{"formula": "ordered WGe0.2Si1.8", "sg": "Fmm2, orthorhombic", "case": "(001) in-plane biaxial strain of -1%", "xc": "DFT (PBE)", "lattice parameter along the a axis [Å]": 4.541, "b lattice parameter [Å]": 22.70, "unit-cell parameter c [Å]": 7.934, "ρ [g cm⁻³]": 10.11, "nearest-neighbor distance averaged over all atoms [Å]": 2.605, "shortest Si–neighbor distance in the first coordination shell [Å]": 2.592}
{"formula": "AgMn3N", "sg": "P-4m2, tetragonal", "xc": "DFT (PBEsol)", "lattice parameter along the a axis [Å]": 3.911, "unit-cell parameter c [Å]": 3.789, "ρ [g cm⁻³]": 8.215, "nearest-neighbor distance averaged over all atoms [Å]": 2.075}
{"formula": "NiAs-type CrSb", "sg": "P63/mmc", "case": "spins alternating (0001) planes", "measured": "CrSb (NiAs type, P63/mmc): a = 4.13, c = 5.51 Å; CrSb (P63/mmc): density = 7.11 g/cm³", "xc": "DFT (PBEsol)", "lattice parameter along the a axis [Å]": 4.121, "unit-cell parameter c [Å]": 5.222, "ρ [g cm⁻³]": 7.515, "nearest-neighbor distance averaged over all atoms [Å]": 2.662}
{"formula": "HfSnO3", "sg": "R-3, rhombohedral", "xc": "rev-vdW-DF2", "lattice parameter along the a axis [Å]": 5.413, "unit-cell parameter c [Å]": 20.39, "ρ [g cm⁻³]": 6.649, "nearest-neighbor distance averaged over all atoms [Å]": 2.102, "shortest O–neighbor distance in the first coordination shell [Å]": 2.082, "longest O bond length in the first coordination shell [Å]": 2.182}